| Formula | Space group | Case | Theory | Remark | Result |
|---|---|---|---|---|---|
| CuCl + GeH₃ → Cu + GeH₃Cl abstraction channel in the gas phase | - | - | PW6B95-D3(BJ)//ωB97X-D3(BJ) | the same calculation in ωB97M-V missed its lab check on transition metals' reaction enthalpies | reaction enthalpy at 298 K -53.5 kJ/mol |
| α-AlF₃(011̄2) at its sixfold-coordinated site | - | reaction Al* + 3 F* + 2 C2H6(g) → Al vacancy + AlF(C2H5)2(g) + 2 HF(g) at a top Al atom (originally bonded to 6 F), A = 1.92 nm² per surface cell | rev-vdW-DF2//r²SCAN+rVV10 | r2SCAN+rVV10 missed its lab check on which materials etch | overall reaction energy per atom removed 8.63 eV |
| Br-terminated Ge(100)-(2×1) (one Br per dimer atom) | - | etch step (*Ge)2(*GeBr)GeBr + NH3(g) → (*Ge)2(*GeBr)Ge(NH2) + HBr(g) (NH3 replacing Br), 1.28 nm² slab model | HSE06-D3(BJ)//r²SCAN+rVV10 with a ωB97M-V cluster correction | r2SCAN+rVV10 missed its lab check on barriers; a higher saddle may lie on the way; no saddle was found | activation barrier (from the adsorbed state) 1.00 eV; overall barrier (largest rise from any state to a later one, desorption included) 1.00 eV |
| HfSiO₄ | I4₁/amd, #141 | hydrogen-silicon pair (Hᵢ–Si_Hf), most stable geometry for each charge state | DD-r²SCAN | not checked against measurements | relaxation volume (charge +1, Fermi level at the valence band top) -5.6 Å³; relaxation volume (charge +1, Fermi level at the conduction band bottom) -1.7 Å³; slope of the formation energy with tensile biaxial strain in the (001) plane (charge +1, Fermi level at the valence band top) 303 meV/%; slope of the formation energy with tensile strain under uniaxial stress along [100] (charge +1, Fermi level at the valence band top, minimum over orientations) 62 meV/%; slope of the formation energy with tensile strain under uniaxial stress along [100] (charge +1, Fermi level at the valence band top, maximum over orientations) 225 meV/% |
| Lu-doped polar orthorhombic Hf₀.₅Zr₀.₅O₂ (Pca2₁) with Lu on 6.25% of cation sites and charge-compensating vacancies on 1.56% of O sites | - | (111) thin film, in-plane biaxial strain 0%, one Hf₁₅Zr₁₅Lu₂O₆₃ quasirandom supercell, homogeneous ferroelectric switching with the path passing through the tetragonal polymorph | DFT (PBEsol) | the same calculation in r2SCAN+rVV10 missed its lab check; probably an upper bound; real films switch at far lower fields | intrinsic coercive field from the path's steepest slope (forward) 10.6 MV/cm; intrinsic coercive field from the path's steepest slope (backward) 9.8 MV/cm |
| OH-terminated α-cristobalite SiO₂(101) bearing 4.9 single Si–OH groups per square nanometer | - | O atom (in C3H9O4Si; bonded to O and C; accepting an H bond from O) of the adsorbed product of the step O-SiMe2(OMe)* + O3 → O-SiMe(OMe)(OOOMe)* (earlier: SiMe2(OMe)2 binds at O-H and loses OMe as MeOH), surface concentration Γ = 0.61 nm⁻² | r²SCAN ΔSCF on r²SCAN+rVV10 geometries | its lab check passed, but had no case like this; the product may have lower forms | core-level O 1s binding energy (from the vacuum level of the adsorbate-free surface, calibrated to one measured line) 539.91 eV; core-level O 1s binding-energy shift (relative to the substrate's own line) 1.94 eV; initial-state part of the O 1s shift (relative to the substrate's own line) 2.30 eV; final-state (screening) part of the O 1s shift (relative to the substrate's own line) -0.36 eV |
| Ruddlesden-Popper-type Ba₄Hf₃O₁₀ | - | strained film, (001) orientation, -2% biaxial strain, space group Cmce, axes per the ideal Ruddlesden–Popper cell, a ≤ b | PBEsol on r²SCAN+rVV10 geometries | not checked against measurements | mean Born effective charge of O along a -2.85 e; mean Born effective charge of O along b -2.85 e; mean Born effective charge of O along c -2.75 e |
| gaseous BMe2(dmae)⁺ | - | doublet, in loosely held pieces, cation of: (2-dimethylaminoethoxy)dimethylborane | ωB97X-D3(BJ) | - | shortest B-C distance 1.548 Å; B-O distance 1.339 Å; B-N distance 1.576 Å |
| Ta₂N | P3̄1m, #162 | substitutional gallium impurity at the nitrogen site, lowest-energy inequivalent site | r2SCAN meta-GGA | not checked against measurements | solution energy (against bulk Ga and N2) 6.45 eV |
| elementary step Rh(1,3-cyclohexadiene)* → Rh(cyclo[CH₂CHCHCHCHCH])* + H* over Rh(100) | - | chd: 1,3-cyclohexadiene | harmonic transition-state theory on rev-vdW-DF2 | this method missed its lab check on barriers; a bond is so stretched that an adsorbate may be little more than its pieces | log10 of the backward rate constant in s⁻¹ (300 °C, per site at unit coverages) 0.9 |
| short-circuited Pt(111)/wurtzite AlN(0001)/Pt(111) capacitor | - | 8 cation planes thick, fcc Pt strained to fit the film, single domain, with 1/3 O added for each outermost cation at its top interface, polarized away from the top interface, planes counted from the interface that the polarization points away from | r²SCAN+rVV10 | not checked against measurements; an electrode reconstructed; an interface reacted | mean cation Bader charge in cation plane 1 2.41 e; mean cation Bader charge in cation plane 2 2.40 e; mean cation Bader charge in cation plane 3 2.40 e; mean cation Bader charge in cation plane 4 2.40 e; mean cation Bader charge in cation plane 5 2.40 e; mean cation Bader charge in cation plane 6 2.40 e |
| Si-C bond breaking by HF₂⁻ in the water-solvated Si(OH)₃-CH₃ cluster model of a low-permittivity organosilicate | - | microsolvated by 2 extra waters, 1 mol/L etchant, direct reaction without forming an adduct, not the most favorable path found | r²SCAN-D4/SMD//B3LYP-D4 | this method missed its lab check | Gibbs energy barrier at 25 °C (largest rise from the reactants or any minimum reached first) 148.6 kJ/mol |